Calculated properties

DFT (LDA) predicts that La2MgZnN [No. 123] (at 4.5 gigapascals) (remark: without LO-TO splitting) has a maximum zone-center phonon frequency (no LO-TO splitting) of 631 cm^-1.